TaIn2O4 (Imma) | SevenNet-0 (machine-learned potential) (remark: doubtful: it relaxed to a cell whose proportions differ from the given one's by over 8%) | lowest ω_opt(Γ) (< 0 if imaginary): -162.4 cm-1
Ir2NbGe2 (I4/mmm) | DFT-HSE06 | lowest ω_opt(Γ) (< 0 if imaginary): 32.80 cm-1
Ti5In3 (Cmmm, #65) | PET-MAD-S 1.6 (machine-learned potential) | lowest ω_opt(Γ) (< 0 if imaginary): 95.57 cm-1
CoMoSe4 (P2/c, #13) | PET-OMat-S (machine-learned potential) | lowest ω_opt(Γ) (< 0 if imaginary): 95.21 cm-1
TaW7 (Immm) | DFT-PBEsol | lowest ω_opt(Γ) (< 0 if imaginary): 98.33 cm-1
Co2RuSi2 (R3m, #160) | PET-OMat-S (machine-learned potential) | lowest ω_opt(Γ) (< 0 if imaginary): 140.3 cm-1
Hf3Nb (Cmcm) | PET-OMat-S (machine-learned potential) | lowest ω_opt(Γ) (< 0 if imaginary): 46.21 cm-1
V5MnFe4 (P4/mmm, #123) | SevenNet-l3i5 (machine-learned potential) | lowest ω_opt(Γ) (< 0 if imaginary): 34.79 cm-1
Ba2ScAgO4 (P4/mmm, #123) | SevenNet-0 (machine-learned potential) | lowest ω_opt(Γ) (< 0 if imaginary): 66.68 cm-1
Cr4NiGaS8 (F-43m, #216) | DFT-PBEsol | lowest ω_opt(Γ) (< 0 if imaginary): 88.05 cm-1
Fe2Al3 (P-3m1, #164) | DFT-PBEsol (remark: not the ground state) | lowest ω_opt(Γ) (< 0 if imaginary): 125.7 cm-1
GdPdGa (P-62m) | MACE-MPA-0 (machine-learned potential) | lowest ω_opt(Γ) (< 0 if imaginary): 72.11 cm-1